DFT results

r2SCAN+rVV10 run on (Ca, Hf) co-doped layered hexagonal Al0.75Sc0.25N with 2.08% Ca and 2.08% Hf on the cation sites, layers held flat, cell and ions relaxed to zero stress, single Al34Sc12HfCaN48 SQS cell finished: mean qB(Al) = 2.51 e, mean qB(Sc) = 1.88 e, mean qB(Ca) = 1.38 e, mean qB(Hf) = 2.37 e, mean qB(N) = -2.33 e
r2SCAN+rVV10 run on 5-fold site of α-AlF3(01-12), reaction Al* + 3 F* + 2 SiCl4(g) → Al vacancy + AlFCl2(g) + 2 SiFCl3(g) at a top Al atom (originally bonded to 5 F), A = 1.92 nm² per surface cell (remark: this method missed its lab check on which materials etch) finished: overall reaction energy per atom removed = 5.04 eV
rev-vdW-DF2 run on O-doped stepped Ru(10-15) (one dopant atom on the Ru site 0.8 Å below the surface), relaxed O position: off-site (remark: metastable, as the impurity lies lower away from the site) finished: O height above the topmost atoms of the clean surface = 0.78 Å, deviation of the oxygen atom from the regular lattice position = 2.34 Å, distance from the oxygen atom to its nearest ruthenium neighbor = 1.91 Å, QTAIM charge of O = -0.80 e, maximum host-atom displacement = 0.17 Å
PBEsol run on perovskite SrTiO3 with 1 Zn for Ti and 2 Ta for Ti in 8 formula units, lowest arrangement found, stress-free, space group P1 (remark: not checked against measurements) finished: lowest optical phonon frequency ω(Γ) for the 40-atom cell with no LO-TO correction = 29 cm-1, max. optical phonon freq. at Γ (40-atom cell, no NAC) = 842 cm-1
r2SCAN+rVV10 run on otherwise H-covered Ge(110), band of the Ge-H stretch of GeH bonded to two Ge (one mode per cell) at the reacting site after the step GeH3* → GeH* + H2(g) (at two bonded surface atoms (Ge-GeH3 and Ge-H)), 1.4 nm² cell (remark: the product may have lower forms) finished: bond length averaged over the stretching bonds = 1.585 Å, longitudinal interatomic force constant (Cartesian IFC) of the bond = 13.0 eV/Å²
scalar-relativistic MP2 run on isolated neutral Mg–Ar diatomic system, lowest-energy electronic solution found, vs. two non-interacting atoms (remark: not checked against measurements) finished: interaction energy at a separation of 0.4 Å = 1056.2 eV, interaction energy at a separation of 0.45 Å = 786.0 eV, interaction energy at a separation of 0.5 Å = 580.0 eV, interaction energy at a separation of 0.6 Å = 332.4 eV, interaction energy at a separation of 0.7 Å = 205.2 eV, interaction energy at a separation of 0.8 Å = 135.6 eV
LDA run on rocksalt-structured MgO/BeO superlattice with (111) interfaces, 4 and 2 cation planes in turn, stress-free, space group Cm, pseudocubic axes a ≤ b ≤ c (remark: the same calculation in PBEsol on the r2SCAN+rVV10 structure missed its lab check; the rock-salt cell is partly reconstructed; functionals give different space groups) finished: high-frequency dielectric constant along a = 3.13, ion-clamped dielectric constant along b = 3.13, ε∞ along c = 3.13
scalar-relativistic r2SCAN run on isolated neutral Cl–Pt diatomic system, CM-frame energies, classical scattering off the repulsive wall of the lowest electronic state found (remark: not checked against measurements) finished: diffusion cross section at 100 eV = 4.05 Å², diffusion cross section at 300 eV = 2.60 Å², diffusion cross section at 1000 eV = 1.43 Å², diffusion cross section at 3000 eV = 0.737 Å²
r2SCAN run on beta-N4Si3, Mg_Si–C_N complex, charge q = -1, host site N (CN 3, d(N–Si) = 1.73 Å) finished: Bader effective charge of an individual Si atom at a distance of 3.9 Å from the defect center = 3.09 e
PBEsol run on one adsorbed Ru atom on an V(110) substrate (remark: the same calculation in r2SCAN+rVV10 missed its lab check on barriers) finished: hopping diffusion barrier E_hop along the lowest-barrier direction = 0.363 eV
rev-vdW-DF2 run on Ni(CH3N(CH3)CH2CHN(CH3)CH3) adsorbed on Ni-terminated δ-Ni2Si(100) (axes b < a < c) (remark: this method missed its lab check) finished: E_f (vs. Ni(s), CH4(g), NH3(g), H2(g)) = 3.88 eV
transition-state theory on r2SCAN+rVV10 run on clean Cu(111), reaction HexSH → C6H13S* + H* (by S-H scission; HexSH = hexanethiol), 0.88 nm² surface unit cell, gas-phase pressure of 10 Pa (remark: this method missed its lab check on sticking probabilities; assumes that the H is carried off; crowded by its periodic images) finished: log10(r_net / s⁻¹) per site at 150 °C, competing reactions neglected = 4.4, log10(r_net / s⁻¹) per site at 250 °C, competing reactions neglected = 4.3, log10(r_net / s⁻¹) per site at 350 °C, competing reactions neglected = 4.3, log10(r_net / s⁻¹) per site at 450 °C, competing reactions neglected = 4.3